With WC, we obtain for aluminum-site cadmium in Fe3GaAl [No. 166] (25% Cd doping) a DOS within ~0.4 eV of EF of 0.757 states/eV per atom, an electron spin polarization in an energy window around EF of -37.32 %, a net μ_spin per cell of 22.94 μ_B and a largest atomic spin magnetic moment of 2.057 μ_B. With DFT (PBEsol), we obtain for the (110) surface of DyCd [Pm-3m] (10.5 Å film) an electron spin polarization in an energy window around EF of -82.44 % and a largest atomic spin magnetic moment of 4.594 μ_B. With DFT-LDA, we obtain for tungsten-site germanium (site 2 of 2) in γ-tungsten trioxide (site fraction 1/8) (remark: doubtful: it includes the strain energy of another functional's geometry) a substitutional energy of 6.77 eV. Calculations on the La2RhSe(11-20) surface [No. 166] (6.2 Å thick film) with r2SCAN+SOC (remark: doubtful: the average over energy may be far from the value at the Fermi level itself, and can even change the other way) yield a DOS within ~0.2 eV of EF of 0.744 states/eV per atom. With Stillinger-Weber (force field), we obtain for the Hg2Zn3S4Se(100) surface [No. 119] (7.9 Å thick film) a γ_surf of 0.90 J m⁻². With vdW-DF2, we obtain for germanium-site gallium (next to 2 Ge and 2 Si) in GeSi2 [No. 69] (site fraction 1/12) (remark: doubtful: it includes the strain energy of another functional's geometry) a substitutional energy of 0.22 eV. Calculations on K5RbAu2Br4 [No. 5] with DFT (PBEsol) yield a one-third of the trace of the high-frequency dielectric tensor of 3.029 and a direction-averaged n(0) of 1.740. With r2SCAN meta-GGA, we obtain for niobium-site tantalum (site 2 of 6) in Nb6WCN6 [No. 156] (16.7% Ta doping) a DOS within ~0.4 eV of EF of 0.129 states/eV per atom. Calculations on a neutral vacant copper site (site 2 of 3) in Na8Cu5O10 [No. 8] (cell size N_atoms = 46) with DFT-LDA yield a DOS within ~0.4 eV of EF of 0.304 states/eV per atom, a net μ_spin per cell of 0.000 μ_B and a largest atomic spin magnetic moment of 0.000 μ_B. Calculations on the Fe5Ga(100) surface [No. 12] (6.9 Å thick film) with HSE06 hybrid DFT yield a work function Φ of 3.88 eV. With PET-OMAD-S (machine-learned potential), we obtain for the LaPtGe2(001) surface [No. 63] (4.4 Å thick film) a γ_surf of 0.96 J m⁻². Calculations on a neutral B vacancy in Hf2BTe [R-3m] (28-atom cell, from the pure elements) with optB88-vdW (remark: doubtful: it includes the strain energy of another functional's geometry) yield a ΔEf of 2.87 eV. With PBEsol+DMFT, we obtain for the TaPd(110) surface [No. 129] (4.6 Å thick film) a long-time d-shell moment in the paramagnet (maximum over sites) of 0.025 μ_B, a largest instantaneous d-shell magnetic moment of 0.803 μ_B and a m*/m_band of 1.010. Calculations on Nb substituting for Hf in Hf3ZrC2 [R-3m] (1 in 12) with r2SCAN+SOC yield a DOS within ~0.4 eV of EF of 0.543 states/eV per atom. With PET-OMAD-S (machine-learned potential), we obtain for Ba4PI5 [No. 12] a B0 of 13 GPa. Calculations on a neutral vacant aluminum site (next to 2 Cu and 6 Ru) in NbRu4CuAl4 [No. 38] (cell size N_atoms = 40) with r2SCAN meta-GGA yield a DOS within ~0.4 eV of EF of 0.305 states/eV per atom. With DFT (PBEsol), we obtain for the SrRhCoAs2(100) surface [No. 119] (7.8 Å thick film) an average nearest-neighbor distance of 2.480 Å, a slab thickness d between the centres of the outermost atoms of 6.516 Å and a min. internuclear distance of 2.239 Å. With HSE06 hybrid DFT, we obtain for tin-site ruthenium in L12 Pd3Sn [No. 221] (site fraction 1/8) (remark: doubtful: the moment doesn't fit the electron count, so bands are partly filled on this k-mesh) a calculated ε(lowest unoccupied) − ε(highest occupied) of 0.000 eV, a net μ_spin per cell of 4.25 μ_B and a largest atomic spin magnetic moment of 3.000 μ_B. Calculations on silver-site silicon in tetragonal silver indium sulfide (site fraction 1/10) with HSE06 hybrid DFT (remark: doubtful: it includes the strain energy of another functional's geometry) yield a substitutional energy of 2.98 eV. With HSE06 hybrid DFT, we obtain for the Mg6Pd2Cu(11-20) surface [No. 164] (4.6 Å thick film) a DOS within ~0.2 eV of EF of 0.454 states/eV per atom. Calculations on the Hf2Ni2AlSb(010) surface [No. 122] (10.5 Å thick film) with r2SCAN meta-GGA yield a γ_surf of 2.09 J m⁻². With DFT (PBEsol), we obtain for a neutral Cu interstitial in Ca2Ru3O8 [C2/m] (26-atom cell) (remark: doubtful: the cells may be in different spin or electronic states, so their differences needn't come from the stated change) a net μ_spin per cell of 0.899 μ_B. With DFT-LDA, we obtain for In4Ga2Te3Se3 [Cm] a calculated band gap of 0.31 eV. Calculations on a (101)-oriented film of LaY2Sc2 (around 12 Å in thickness, indices relative to the ordered structure's axes, outermost Sc exchanged for Zr) with DFT (PBEsol) yield an average nearest-neighbor distance of 3.147 Å, a thickness between the outermost atoms of 10.66 Å and a shortest interatomic distance between a substituted site and the remainder of the film of 3.036 Å.